First-principles data

DFT (LDA) predicts that CdGeP2 (I-42d) (on the lattice of CdGeAs2) (remark: without LO-TO splitting) has a highest phonon wavenumber at q = 0 (without LO–TO splitting) of 319 cm-1.